First-principles data

[r²SCAN] orthorhombic TiV3O8 [C222] (remark: doubtful: the cell and its end members may not have kept one structure): ΔE_mix vs. I41/amd TiO2 and I41/amd VO2 = 20.24 meV/atom